First-principles data

| formula | space group | theory | result | experiment |
|---|---|---|---|---|
| ZrCo₂ | P6₃/mmc, no. 194 | r²SCAN+SOC | MAE per unit volume -1.68 MJ/m³; magnetic anisotropy ΔE -0.22 meV per magnetic atom | - |
| V₂FePd | P4/mmm, no. 123 | r²SCAN+SOC | MAE per unit volume -0.014 MJ/m³; magnetic anisotropy ΔE -0.0044 meV per magnetic atom | - |
| MgReF₆ | R3̄, no. 148 | r²SCAN+SOC | MAE per unit volume -2.81 MJ/m³; magnetic anisotropy ΔE -1.8 meV per magnetic atom | - |
| trirutile Fe₂TeO₆ | - | r²SCAN+SOC | MAE per unit volume 0.47 MJ/m³; magnetic anisotropy ΔE 0.14 meV per magnetic atom | - |
| CoCr(BO₃)₂ | R3̄, no. 148 | r²SCAN+SOC | MAE per unit volume 0.44 MJ/m³; magnetic anisotropy ΔE 0.23 meV per magnetic atom | - |
| Mg₂Fe₃Ge | P6₃/mmc, no. 194 | r²SCAN+SOC | MAE per unit volume -1.97 MJ/m³; magnetic anisotropy ΔE -0.37 meV per magnetic atom | - |
| AuCrO₂ | R3̄m, no. 166 | r²SCAN+SOC | MAE per unit volume -0.43 MJ/m³; magnetic anisotropy ΔE -0.13 meV per magnetic atom | - |
| Mn₅Co₆Al | Cmmm, no. 65 | r²SCAN+SOC | MAE per unit volume 0.022 MJ/m³; magnetic anisotropy ΔE 0.0017 meV per magnetic atom | - |
| Ti₆Co₅Pd | Immm, no. 71 | r²SCAN+SOC | MAE per unit volume 0.010 MJ/m³; magnetic anisotropy ΔE 0.0021 meV per magnetic atom | - |
| Nb₂CoZn₃ | P6₃/mmc, no. 194 | r²SCAN+SOC | MAE per unit volume -0.16 MJ/m³; magnetic anisotropy ΔE -0.084 meV per magnetic atom | - |
| Cr3NiB3 | Cmcm | r²SCAN+SOC | MAE per unit volume 0.24 MJ/m³; magnetic anisotropy ΔE 0.030 meV per magnetic atom | - |
| Sc₂CrTeO₈ | Cmmm, no. 65 | r²SCAN+SOC | MAE per unit volume 0.21 MJ/m³; magnetic anisotropy ΔE 0.18 meV per magnetic atom | - |
| CoNi4Rh2Ir | P2/m | r²SCAN+SOC | MAE per unit volume 1.36 MJ/m³; magnetic anisotropy ΔE 0.16 meV per magnetic atom; magnetic anisotropy field H_K 4.0 T; magnetic hardness parameter 1.54; upper bound on (BH)_max 144 kJ/m³ | - |
| Y₆FeSn₂ | P6̄2m, no. 189 | r²SCAN+SOC | MAE per unit volume -0.050 MJ/m³; magnetic anisotropy ΔE -0.078 meV per magnetic atom | - |
| HfCo3Ga2 | Cmmm | r²SCAN+SOC | MAE per unit volume 0.20 MJ/m³; magnetic anisotropy ΔE 0.032 meV per magnetic atom | - |
| LaCo₄B | P6/mmm, no. 191 | r²SCAN+SOC | MAE per unit volume -1.33 MJ/m³; magnetic anisotropy ΔE -0.16 meV per magnetic atom | LaCo4B (phase not stated): magnetic anisotropy constant 0.58 MJ/m³ (4.2 K, K1) |